Calculations on the (21-31) facet of digallium trisulfide [R-3c, #167] with r²SCAN (remark: perhaps lowered by a distortion) yield a surface energy of 0.21 J/m².
With r²SCAN, we obtain for the (110) facet of Al4 Fe1 Mn1 [P4/mmm, #123] a surface energy of 1.47 J/m².
With r²SCAN, we obtain for AgGaAl4S8 [P-42m] a shear modulus of 22 GPa and a Young's modulus of 57.2 GPa.
Calculations on O6 Pb4 Ti1 [Cc, #9] with r2SCAN+rVV10 yield a shear modulus of 16 GPa and a Young's modulus of 43 GPa.